ωB97M-V//r2SCAN+rVV10 with a CCSD(T) cluster correction run on amorphous SiO2 with 4.1 OH per nm², reaction O-H* + O-SiHMe2* → (O)2SiMe2* + H2 (later ligand exchange; following O-H* + SiH2Me2 → O-SiHMe2* + H2; the grafted Si is bonded to one O of the surface), 1.45 nm² cell (remark: r2SCAN+rVV10 missed its lab check on barriers; one patch of a glass that a learned potential made) finished: reaction barrier = 1.87 eV, reverse reaction barrier relative to the adsorbed product state = 2.56 eV